Simulation summary

## Pb3Hf5B (space group P6_3/mcm)
r2SCAN meta-GGA results
total magnetic moment per atom: 0.00 Bohr magnetons per atom

## pyrochlore Y2Ti2O7 (space group Fd-3m)
r2SCAN+U results
total magnetic moment per atom: 0.00 Bohr magnetons per atom

## fcc nickel
r2SCAN+rVV10 results
total magnetic moment per atom: 0.74 Bohr magnetons per atom
measured: saturation moment per atom 0.6 μB (bulk value)

## LiYI4 (space group P2/c)
r2SCAN meta-GGA results
total magnetic moment per atom: 0.00 Bohr magnetons per atom

## Ni9O10 (space group P-1)
r2SCAN meta-GGA results
total magnetic moment per atom: 0.00 Bohr magnetons per atom

## rutile TaO2 (space group P42/mnm)
r2SCAN meta-GGA results
total magnetic moment per atom: 0.00 Bohr magnetons per atom

## Pt7Mg12Ca2 (space group P-6)
r2SCAN meta-GGA results
total magnetic moment per atom: 0.00 Bohr magnetons per atom

## Ni4NpAs2 (space group P4_2/mnm)
r2SCAN meta-GGA results
total magnetic moment per atom: 0.00 Bohr magnetons per atom